Simulation summary

trigonal P$_{2}$SSc$_{3}$ [P$\bar{3}$m1, No. 164] by r2SCAN -> interband ε2 (0.5 eV) 32, interband ε2 (0.75 eV) 5.3, interband ε2 (1 eV) 1.9, interband ε2 (1.25 eV) 1.3, interband ε2 (1.5 eV) 3.2, interband ε2 (2 eV) 6.8
monoclinic AgGa$_{2}$Mg [C2/c, No. 15] by r2SCAN -> interband ε2 (0.5 eV) 120, interband ε2 (0.75 eV) 79, interband ε2 (1 eV) 63, interband ε2 (1.25 eV) 55, interband ε2 (1.5 eV) 47, interband ε2 (2 eV) 24
tetragonal Co$_{4}$Ge$_{12}$Ho$_{7}$In [P4/m, No. 83] by r2SCAN -> interband ε2 (0.5 eV) 44, interband ε2 (0.75 eV) 28, interband ε2 (1 eV) 27, interband ε2 (1.25 eV) 23, interband ε2 (1.5 eV) 25, interband ε2 (2 eV) 21
FeCoRh6 [P4/mmm] by r2SCAN -> interband ε2 (0.5 eV) 122, interband ε2 (0.75 eV) 94, interband ε2 (1 eV) 90, interband ε2 (1.25 eV) 56, interband ε2 (1.5 eV) 48, interband ε2 (2 eV) 34